{"compound": "titanium on Al sites in the NiAl(110) / Si-terminated 3C-SiC(111) coincidence interface", "system": "lowest-energy site, one solute atom per 1.16 nm², 10:14 surface unit cell match, twist angle 10.9°, SiC strain 1.4% and -0.6%", "method": "DFT (r2SCAN)", "remark": "an idealized interface, with no sites tried inside the SiC", "volume of the Voronoi polyhedron around the Ti solute [Å3]": 13.6}